Crystal, System, Method, Length of the defect's C-C bond [angstrom]
4H-CSi, "C_i–Ga_Si center, 4H structure, net charge +1, Cs-symmetric geometry", RPBE at r2SCAN's lattice, 1.263